formula; symmetry; case; theory; remark; result
Si–O bond cleavage in Si(OSiH3)F2-OSiH3 (a cluster model of SiO2) by H2SO4 in aqueous solution; -; 3 more waters included explicitly, 1 mol dm⁻³ etchant with its components already associated, proceeds associatively; PBE0-D3(BJ)/SMD//B3LYP-D4; this method missed its lab check; "Gibbs energy barrier at 25 °C (largest rise from the reactants or any minimum reached first) 73.5 kJ/mol; log10 of the Eyring rate per bond in s⁻¹ (25 °C, 1 mol/L of preassociated etchant) -0.1"
SiO2 (amorphous, 4.1 surface F per nm²); -; "C atom (bonded to H, N and C; one of 2 alike) of intact adsorbed pyridine, coverage = 0.69/nm2"; r2SCAN ΔSCF on r2SCAN+rVV10 geometries; "its lab check passed, but had no case like this; one small patch, and a learned potential made the glass; the surface is metastable, as it has a lower form"; core-level C 1s binding energy (from the vacuum level of the adsorbate-free surface, calibrated to one measured line) 292.22 eV
an isolated pair of neutral Be and As atoms; -; lowest electronic state found, relative to the separate atoms; scalar-relativistic PBE0; not checked against measurements; "interaction energy (1.4 Å apart) 4.909 eV; interaction energy (1.5 Å apart) 2.415 eV; interaction energy (1.6 Å apart) 0.783 eV; interaction energy (1.8 Å apart) -0.797 eV; interaction energy (2 Å apart) -1.281 eV"
HfSi (hafnium monosilicide); Pnma; interstitial nitrogen atom (N_i); PBEsol; not checked against measurements; "formation energy relative to that of N's most stable site (extreme Hf-rich limit, where a native defect costs no energy) 2.31 eV; formation energy relative to that of N's most stable site (extreme Si-rich limit, where a native defect costs no energy) 0.00 eV; formation energy relative to that of N's most stable site (chemical potentials midway between their two extremes) 0.42 eV"